Calculated properties

| Crystal | Space group | Case | Functional | Volume [Å3/atom] |
|---|---|---|---|---|
| trigonal PdAuIn2 | P-3m1 | -1.5% biaxial strain in the (0001) plane | DFT-HSE06 | 21 |
| tetragonal ZnSc3Ru2 | P4/mmm | - | DFT-PBEsol | 17 |
| hexagonal AgSrCO3F | P-6m2 | - | DFT (LDA) | 14 |
| NbIr2 | I41/amd | - | DFT-r2SCAN | 16 |
| trigonal HfTiGaC | P-3m1 | - | AM05 | 15 |
| trigonal BaSWO6 | P3 | - | DFT-r2SCAN | 16 |
| rhombohedral LiLaSn2O6 | R3 | - | DFT-PBEsol | 12 |
| rhombohedral Pb2Cd3STe4 | R3m | - | rev-vdW-DF2 | 39 |
| tetragonal InAlBi2 | P-4m2 | - | DFT (LDA) | 34 |
| GaB3Sb2As2 | Cm | - | DFT-r2SCAN | 18 |
| Cu3Au3As2 | Fmmm | - | optB88-vdW | 27 |
| LiFeO3 | R-3 | - | DFT-PBEsol | 9 |